- gas-phase ion-pair formation e⁻ + CoCl2(tmeda) → CoCl(tmeda)⁺ + Cl⁻ + e⁻, tmeda: tetramethylethylenediamine: B2GP-PLYP-D3(BJ)//ωB97X-D3(BJ) (remark: not checked against measurements) Eth (thermochemical, 0 K) 6.18 eV
- gaseous IrCp(C2H4)(CO)⁻, doublet, anion of: carbonyl(cyclopentadienyl)(ethylene)iridium: ωB97X-D3(BJ) (remark: the ion is at best metastable) min. Ir-C distance (centre to ligand) 1.916 angstrom, largest Ir–C separation between centre and ligand 2.416 angstrom, C-Ir-C2H4 angle 89 degrees, C–Ir–Cp(centroid) 131 deg, C2H4-Ir-Cp angle 140 degrees
- amorphous Si3N4 with 4.3 NH2 and 4.3 NH per nm², reaction [C2H2O2]H* + RuO4 → [C2H2O2]ORuO2(OH)* at a full inhibitor layer of acetic acid (bound by AcOH + NH2* → C2H3O2* + NH3; 4.3 per nm²), 1.16 nm² cell: HSE06-D3(BJ)//r2SCAN+rVV10 (remark: not checked against measurements; its edge-sharing tetrahedra may be unusually reactive; one patch of a glass that a learned potential made; the slab has a lower form) final-state energy with products adsorbed, relative to reactants at infinite separation -1.92 eV
- gaseous AsH2I, name: iodoarsine: r2SCAN-D4//ωB97X-D3(BJ) (remark: not checked against measurements; probably a little low, as the bonds to iodine come out too short) electron affinity (vertical) 0.38 eV, negative-ion vertical detachment energy 2.25 eV